{"formula": "Ge₃Si", "sg": "P3m1, no. 156", "case": "+1% biaxial strain parallel to (0001)", "xc": "r2SCAN", "ε_zz (z normal to the (0001) plane) [%]": -0.239}
{"formula": "SnGe₃", "sg": "R3m, no. 160", "case": "+0.5% biaxial strain parallel to (0001)", "xc": "r2SCAN", "ε_zz (z normal to the (0001) plane) [%]": -0.200}
{"formula": "ZnS", "sg": "P3m1, no. 156", "case": "+1.6% biaxial strain parallel to (0001)", "xc": "r2SCAN", "ε_zz (z normal to the (0001) plane) [%]": -0.948}
{"formula": "CaHOF", "sg": "R3m", "case": "+0.8% biaxial strain in the (0001) plane", "xc": "r2SCAN", "ε_zz (z normal to the (0001) plane) [%]": -0.489}